First-principles data

At the DD-RSH-CAM level, Sr on Si's site in beta-Si3N4 [P63/m] (remark: this charge state isn't settled) shows a distance from the Sr atom to its nearest neighbour, N (charge +4) of 2.40 Å, a displacement of the Sr atom from the lattice site (charge +4) of 2.57 Å, a distance from the Sr atom to its nearest neighbour, N (charge +3) of 2.38 Å, a displacement of the Sr atom from the lattice site (charge +3) of 2.49 Å, a distance from the Sr atom to its nearest neighbour, N (charge -1) of 2.33 Å and a displacement of the Sr atom from the lattice site (charge -1) of 2.23 Å.

According to r2SCAN, substitutional strontium on the aluminum site in wurtzite aluminum nitride has a distance from the Sr atom to its nearest neighbour, N (charge 0) of 2.27 Å, a displacement of the Sr atom from the lattice site (charge 0) of 0.16 Å, a distance from the Sr atom to its nearest neighbour, N (charge -1) of 2.30 Å and a displacement of the Sr atom from the lattice site (charge -1) of 0.02 Å.